Computed values

InGaZnO4 (amorphous, low density, 5.53 g/cm³), Ga atom (bonded to 4 O; 3.14 Å from the defect) at interstitial H (charge -1; as H on metal; nearest metals Ga at 1.6 Å, Zn at 1.7 Å, Ga at 3.1 Å, Ga at 3.1 Å and Ga at 3.1 Å) / LAK on r2SCAN geometries (remark: such values missed their lab check; a learned potential made the glass; usually not the lowest form at this charge; the sign means little, as η is near 1) / ⁷¹Ga quadrupole coupling C_Q (eQV_zz/h): -15.7 MHz
pair of neutral Ga and Hf atoms in vacuum, lowest-energy state found, zero impact parameter, as a function of c.m. collision energy / scalar-relativistic CCSD(T) (remark: not checked against measurements; lacks spin-orbit coupling, which matters here) / closest-approach distance at 1 eV: 2.017 Å / closest-approach distance at 3 eV: 1.885 Å / closest-approach distance at 10 eV: 1.645 Å / closest-approach distance at 30 eV: 1.390 Å / closest-approach distance at 100 eV: 1.113 Å
SiO2(101) surface in the α-cristobalite phase with a silanol number of 4.9 OH/nm² (single silanols), etch step (*O)3Si(NH2) + HF(g) → (*O)3SiF + NH3(g) (HF replacing NH2), A_cell = 1.63 nm² / r2SCAN+rVV10 / d(Si–F) of the new bond in the product: 1.58 Å
β-Si3N4(0001) with 6.0 NH2/nm² and 6.0 NH/nm², band of the scissor of NH2 bonded to two Si (one mode per cell) at the reacting site before the step N-MoF5* + N2H4 → N-MoF4(NHNH2)* + HF (earlier: MoF6 binds at N-H and loses F as HF; one surface proton had also moved), 1.5 nm² per periodic cell / PBEsol (remark: not checked against measurements; rough, from few k-points) / IR intensity per cell summed over both in-plane directions: 110 km/mol
nickel (Ni), Cd on a lattice site / PBEsol / solute local moment: 0.0 μ_B / defect-induced magnetic moment change ΔM: -1.9 μ_B
non-crystalline HfO2 with an areal fluorine density of 6.7 atoms nm⁻², reaction MoF6 → MoF5* + F* (with one of the surface's O pulled off it and onto the Mo in the product's settled form), in-plane cell area 1.19 nm² / optB88-vdW//r2SCAN+rVV10 (remark: not checked against measurements; one patch of a glass that a learned potential made; the slab has a lower form) / reaction energy from the separated reactants to the adsorbed products, with the surface annealed: -2.11 eV
silicon (Si), Cu on a lattice site, charge 0, spin 1/2, about Cs symmetry, nucleus: Si with 3 Si at 2.34 to 2.37 Å and 1 Cu at 2.37 Å, with the most spin, mean of 2 alike / PBEsol on HSE06 geometries (remark: not the lowest state that a search found; not HSE06's ground state; a mean over unlike nuclei or directions; may be spin-contaminated; sensitive to the k-mesh) / local spin population from Voronoi analysis: 0.131 electrons
clean Ru(0001), reaction NMe2* + H* → HNMe2 (ligand's removal by adsorbed hydrogen; following HNMe2 → NMe2* + H*), in-plane supercell area 1.01 nm² / RPBE//r2SCAN+rVV10 (remark: not checked against measurements) / activation energy barrier (Ea): 1.17 eV / reverse activation energy from the adsorbed products: 1.22 eV / overall reaction barrier, maximum energy rise from any state to a subsequent state, including product desorption: 1.17 eV
the reaction Mo(cyclo[CCHCHCHCHCH])(CO)3* → Mo(CO)3* + cyclo[CCHCHCHCHCH]* on Mo(110) / rev-vdW-DF2 / breaking Mo-C bond distance at the TS: 2.73 Å / ν_imag of the transition state (magnitude, slab frozen): 146 cm⁻¹ / Bader charge on the adsorbate in the transition state (net): -3.37 e / ZPE(TS) − ZPE(reactant state): -0.04 eV
hydroxylated alpha-phase Al2O3 (0001) with 15.3 × 10¹⁴ bridging OH groups per cm², intact adsorbed GaMe, adsorption density 0.73 nm⁻² / r2SCAN on r2SCAN+rVV10 geometries / E_vac(with adsorbate) − E_vac(without adsorbate): 0.52 eV
In-Ga-O in the amorphous phase (In:Ga at. ratio 1:2), O atom (bonded to 1 In and 3 Ga; 2.43 Å from the defect) at an O vacancy holding one H (charge -1; as H on metal; the missing O was bonded to 2 In and 2 Ga; nearest metals Ga at 1.9 Å, Ga at 2.4 Å, In at 2.5 Å, In at 2.6 Å and In at 2.7 Å) / r²SCAN (remark: such values missed their lab check; a learned potential made the glass; metals trap two of the electrons, and in HSE06 such forms are almost never as stable as charge +1) / C_Q (e²qQ/h) of ¹⁷O: 2.77 MHz / electric field gradient asymmetry parameter: 0.74
L1₁-ordered PtCu / r2SCAN + Boltzmann transport (remark: this method missed its lab check) / ρph along the a axis at 295 K: 2.89 micro-ohm cm / electron-phonon resistivity at 295 K along [001]: 4.68 micro-ohm cm / ρph,avg at 295 K (average over directions): 3.31 micro-ohm cm
gaseous Ru(C6H6)(C4H6), C4H6: butadiene / PBE0-D3(BJ) / shortest center-to-ligand Ru-C distance: 2.122 Å / longest Ru-C bond length, centre to ligand: 2.221 Å / q(Ru) of the central atom, IAO: 0.61 e / central-atom Ru charge from Bader charge analysis: 0.64 e
adsorbed CH4 species on the N-terminated (10-11) facet of ε-phase TaN / RPBE//rev-vdW-DF2 (remark: the same calculation in rev-vdW-DF2 missed its lab check) / adsorption energy E_ads (negative = bound): -0.02 eV